DFT results

Crystal	Symmetry	Case	Method	Remark	Result
tetragonal Ti-Zr compound TiZr<sub>2</sub>	I4/mmm	-	r2SCAN meta-GGA	-	average DOS within approximately ±0.2 eV of the Fermi level 1.296 states/eV per atom; average v<sub>F</sub> 2.792 10⁵ m/s; ħω_p (directional average) 4.320 eV; unscreened plasma energy in the basal plane 4.146 eV; ħω_p,c 4.650 eV; product of resistivity and electron mean free path, averaged over directions 9.197 10⁻¹⁶ Ω m²
ZrSnSe3Te	P3m1	on the lattice of ZrTiSe3Te	rVV10	-	average DOS within approximately ±0.2 eV of the Fermi level 0.390 states/eV per atom
TaNb2V2Mo	Cmmm	-	r2SCAN meta-GGA	-	average DOS within approximately ±0.2 eV of the Fermi level 1.310 states/eV per atom
Hf4RhZn	P4/mmm	-	optB86b-vdW	-	average DOS within approximately ±0.2 eV of the Fermi level 0.616 states/eV per atom
orthorhombic Cr-Rh compound CrRh	Pmma	under an applied pressure of 4 GPa	HSE06 hybrid DFT	-	average DOS within approximately ±0.2 eV of the Fermi level 0.812 states/eV per atom; average v<sub>F</sub> 4.447 10⁵ m/s
AlAgCu2	P4mm	-	SG4	-	average DOS within approximately ±0.2 eV of the Fermi level 0.266 states/eV per atom; average v<sub>F</sub> 10.97 10⁵ m/s; ħω_p (directional average) 8.143 eV; unscreened plasma energy in the basal plane 8.180 eV; ħω_p,c 8.068 eV; product of resistivity and electron mean free path, averaged over directions 8.316 10⁻¹⁶ Ω m²
orthorhombic Cu-Al compound CuAl	Cmme	cell parameters taken from AgAl	HSE06 hybrid DFT	doubtful	average DOS within approximately ±0.2 eV of the Fermi level 0.275 states/eV per atom
Sc2HfCdC	P4/mmm	-	LDA (VWN)	-	average DOS within approximately ±0.2 eV of the Fermi level 0.774 states/eV per atom